Computed values

third transition state in the aqueous cleavage of the Si-N bond of Si(NH2)3-NHSiH3 (a cluster model of silicon nitride) by HF2⁻ with NH4⁺, 3 further explicit waters, etchant at 1 mol/L, its parts already together, associative path; at this point: H transfer by B3LYP-D4/C-PCM → interatomic distance r(Si-N) for the bond to the departing group 2.029 Å, abs(ν_imag) 1092 1/cm